DFT results

HfTa2Si6 (C222), neutral missing Hf atom, 36-atom cell, from the pure elements | PET-MAD-S 1.6 (machine-learned potential) | defect formation energy: 3.97 eV
SnGe (Imm2), (010) surface, 6.6 Å film, hydrogen-capped | SevenNet-0 (machine-learned potential) | surface energy relative to the bulk and H2 molecules: 0.179 J/m²
CoCu (R-3m) | DFT (PBEsol) (remark: without LO-TO splitting) | top optical phonon: 287 cm⁻¹
In2PAs (P3m1), (11-20) surface, 10.7 Å film | PBE+D3(BJ) (remark: doubtful: it includes the strain energy of another functional's geometry) | surface energy: 0.63 J/m²
4H-silicon carbide (P6_3mc), C-site N (site 2 of 2), 1 in 16 | DFT (PBEsol) | lattice constant a: 3.075 Å | lattice constant c: 10.06 Å | mean distance from the doped site to its 4 nearest neighbours: 1.918 Å | change in volume per atom: -0.531 %
(11-20)-oriented MgZnO2 surface (P3m1), 9.8 Å film | r2SCAN meta-GGA | surface energy: 1.36 J/m²
(110)-oriented CsCl-type ScRu surface, 11.2 Å film | DFT (PBEsol) | work function: 4.15 eV
AgCuAl (Imm2) | r2SCAN meta-GGA | volume: 14.3 Å³ per atom
(11-20)-oriented ScTlSe2 surface (R-3m), 3.9 Å film | DFT (PBE) | ionization potential: 5.47 eV
In2PSb, (11-20) surface slab, about 8 Å thick (on the ordered crystal's own axes), with N for the outermost P | DFT (PBE) | theoretical band gap: 0.00 eV
InSbSe3 (R3m), two-dimensional crystal, 1 layer | rVV10 (remark: doubtful) | ionization potential: 5.57 eV
GeSn3O8 (R3m) | HSE06 hybrid DFT | theoretical band gap: 3.45 eV
CoRu (P4/mmm) | WC | density of states within about 0.4 eV of the Fermi level: 1.452 states/eV per atom | spin polarisation near the Fermi level: 0.40 % | largest spin moment on one atom: 0.676 μB
Bi4Sb2Te9, two-dimensional crystal | HSE06@PBE | electron affinity: 4.11 eV
YAlO3 (yttrium orthoaluminate) (R-3c) | DFT (PBE) | theoretical band gap: 5.12 eV
HfWO4 (Cmmm) | DFT-LDA | density of states within about 0.2 eV of the Fermi level: 0.720 states/eV per atom
B2 CoAl (Pm-3m) | MACE-MPA-0 (machine-learned potential) | volume: 11.6 Å³ per atom
AlSb (F-43m), (110) surface, 17.6 Å film | PET-OMAD-S (machine-learned potential) | surface energy: 0.61 J/m²
VPtSi (F-43m), neutral missing Si atom, 24-atom cell, from the pure elements | r2SCAN meta-GGA (remark: doubtful) | defect formation energy: 2.53 eV
Cd2ZnTe3 (P3m1) | DFT (PBE) | lattice constant a: 4.560 Å | lattice constant c: 11.21 Å
Hf3S4Se2 (C2/m) | PET-MAD-S 1.6+D3(BJ) (machine-learned potential) | bulk modulus: 30 GPa
RuNiSi4 (C2/m) | r2SCAN meta-GGA | density of states within about 0.4 eV of the Fermi level: 0.248 states/eV per atom
Sc2CN (P4/mmm), (110) surface, 9.2 Å film | DFT (PBEsol) | work function: 4.20 eV
Te6O11Br2 (Cmcm), neutral O interstitial, 38-atom cell | HSE06@PBE | theoretical gap between filled and empty levels: 2.453 eV | net spin moment of the cell: 2 μB | largest spin moment on one atom: 0.806 μB